Computed values

When Pt substituting for Fe in Fe in I4/mmm (1 in 32) is calculated with MACE-MPA-0 (machine-learned potential) (remark: doubtful), the energy of substitution is -0.3 eV.

We ran DFT-r2SCAN on Nb substituting for Se in MgSeO4 in Cmcm (1 in 6) and found that its total spin magnetic moment of the cell is 1 μ_B and its maximum local spin moment is 0.300 μ_B.

When a rhombohedral ordered Sc₀.₇₅Al₀.₂₅N(112̄0) slab in #166 (6.3 Å film) is calculated with PET-OMat-S (machine-learned potential), the E_surf is 2.3 J m-2.

When orthorhombic Al₆Ag₃Nb₄Si₃ in #25 is calculated with DFT-PBE, the computed VBM–CBM gap is 0.0 eV.

We ran SevenNet-l3i5 (machine-learned potential) on a neutral hydrogen-site vacancy (V(H)) (site 1 of 2) in orthorhombic CuH₂AsO₄ in #33 (32-atom cell, from the pure elements) and found that its E_form is 0.6 eV.

We ran DFT-PBEsol on a neutral mercury-on-zinc antisite (Hg(Zn)) in monoclinic ZnHg₂Te₃ in #5 (under -2% of biaxial strain in the (100) plane (on the ordered crystal's own axes), 24-atom cell) and found that its mean radial shift ⟨Δr⟩ of the defect's first neighbours (negative if inward) is 0.122 Å and its max. displacement of host atoms is 0.200 Å.

We ran PET-MAD-S 1.6 (machine-learned potential) on tetragonal ordered AlP₀.₂As₀.₈ in #119 and found that its lowest optical phonon frequency at Γ (imaginary shown as negative) is 76.37 cm⁻¹.

When monoclinic VTaO₅ in #11 is calculated with HSEsol, the computed VBM–CBM gap is 3.1 eV.

When a sheet of Pt2PBr in R3m (1 layer) is calculated with PBE+D3(BJ) (remark: doubtful), the electron affinity (EA) is 5.0 eV.

We ran DFT-PBEsol on the (110) surface of rock-salt TiN in Fm-3m (13.5 Å film) and found that its work function Φ is 3.2 eV. In experiments on TiN (Fm-3m), the work function is 4.5 eV (approximate value).

When monoclinic ZnTl₂I₃Cl in #4 is calculated with PET-OMAD-S (machine-learned potential), the Θ_D (elastic) is 89.26 K.

We ran DFT-PBEsol on a neutral oxygen-site vacancy (V(O)) (next to 3 Sn) in hexagonal Sn₃Zn₂O₈ in #186 (26-atom cell) and found that its mean radial shift ⟨Δr⟩ of the defect's first neighbours (negative if inward) is -0.048 Å and its max. displacement of host atoms is 0.075 Å.